First-principles data

Task: estimate the HSE result for O6Sc2Te in P-31m, #162.
Answer: magnetic moment 0.00 μB per atom

Task: estimate the r²SCAN result for a (010)-oriented surface of alpha-PbO2-type H2Mg.
Answer: specific surface energy 0.58 J/m²